DFT results

Compound & Symmetry & Method & O 2p orbital occupancy per atom & Band center ε_2p − E$_{VBM}$ of occupied O states [eV] & F 2p orbital occupancy per atom & Band center ε_2p − E$_{VBM}$ of occupied F states [eV] \\
\hline
K$_{2}$(HCO$_{3}$)F·H$_{2}$O & P2$_{1}$/m & r2SCAN & 4.9 & -2.88 & 5.8 & -2.08 \\